Simulation summary

Task: estimate the RPBE result for Cd4In4IrLi3Pd4(110) (Fm-3m, #225) (remark: relaxed again to a volume 8% larger than its try's).
Answer: adsorption energy of H by RPBE -0.62 eV, adsorption energy of CH3 by RPBE 0.76 eV and adsorption energy of H less that of CH3 by RPBE -1.37 eV

Task: estimate the RPBE result for Mn4PSi3(10-11) (R3, #146) (slab: large).
Answer: adsorption energy of H by RPBE -0.12 eV, adsorption energy of N by RPBE 0.20 eV and adsorption energy of H less that of N by RPBE -0.33 eV

Q: What does RPBE give for AlHfZn2(111) (P4/mmm, #123) (slab: large)?
A: The adsorption energy of H by RPBE is -0.44 eV.

Q: What does RPBE give for rock salt PSc(100)?
A: The adsorption energy of H by RPBE is 0.68 eV, the adsorption energy of CO by RPBE is -0.36 eV and the adsorption energy of H less that of CO by RPBE is 1.04 eV.

Q: What does RPBE give for MoNb4Te4(110) (I4/m, #87) (slab: large)?
A: The adsorption energy of H by RPBE is 0.47 eV, the adsorption energy of OH by RPBE is -0.36 eV and the adsorption energy of H less that of OH by RPBE is 0.84 eV.

Task: estimate the RPBE result for the (001) surface of CsNi20N4 (P4/mmm).
Answer: adsorption energy of H by RPBE -0.02 eV

Task: estimate the RPBE result for the (111) surface of ThRu2B2 (Fddd) (slab: large).
Answer: adsorption energy of H by RPBE -0.71 eV, adsorption energy of N by RPBE -1.43 eV and adsorption energy of H less that of N by RPBE 0.71 eV

Task: estimate the RPBE result for Au6LiNi(001) (P4/mmm, #123).
Answer: adsorption energy of H by RPBE 0.25 eV